Computed values

lithium magnesium niobium phosphide (Li<sub>5</sub>MgNbP<sub>4</sub>) [P-42m] | DFT-HSE06 | theoretical direct gap E<sub>g</sub>^dir 1.63 eV | mass per unit volume 2.35 g/cc | formation energy with respect to competing phases 192 meV/atom
Bi4Ti3O12 [I-43d] | DFT-PBEsol | mass per unit volume 6.31 g/cc | formation energy with respect to competing phases 52 meV/atom [observed: Bi4Ti3O12 (orthorhombic, Aea2): density = 7.85 g/cm³]
Au<sub>6</sub>HgSi<sub>22</sub>P<sub>6</sub> [R-3], temperature: 300 | Boltzmann equation in PET-MAD, on a structure that the potential relaxed and DFT didn't | directionally averaged lattice contribution to the thermal conductivity at 300 K (MLFF + BTE) 19.75 W/m·K | lattice contribution to the thermal conductivity at 300 K, maximum over all directions (Boltzmann transport, machine-learnt potential) 20.70 W/m·K | Boltzmann-transport lattice thermal conductivity κ<sub>l</sub> along the poorest-conducting direction at 300 K from a machine-learned force field 19.28 W/m·K | highest-to-lowest directional ratio of lattice thermal conductivity κ<sub>l</sub> at 300 K obtained by solving the BTE with a machine learning potential (MLP) 1.07 | average isotopically pure lattice thermal conductivity at 300 K (BTE, machine-learning potential) 20.10 W/m·K | MLIP-BTE average phonon linewidth normalized by frequency at 300 K 0.50 %
intermetallic CaTiPd<sub>2</sub>Bi<sub>2</sub> (001) surface [I-42d] | DFT-r2SCAN | VBM depth below vacuum 3.96 eV